First-principles data

| Crystal | Symmetry | System | Functional | Result |
|---|---|---|---|---|
| rhombohedral Cd1 Ga4 P4 S1 | R3m | element: P, site: P4 | BSE on r²SCAN | BSE depth of the lowest-energy P K-edge XAS peak below the CBM -1.8 eV; linear dichroism in P K-edge XAS 0.06 Mb |
| tetragonal Ge1 S3 Sc4 | I4/mmm | - | phonons alone in r²SCAN, at 300 K | r2SCAN electron mean free path at 300 K, including any spin-orbit correction 7.3 nm; ρ_ph(300 K) 21.85 μΩ·cm |
| triclinic As1 Bi3 O12 W2 | P1 | - | DFT-HSE06 | computed band-gap energy 3.40 eV |
| orthorhombic Ga3 Ir1 Y3 | Cmcm | - | DFT-r2SCAN | B_0 94 GPa |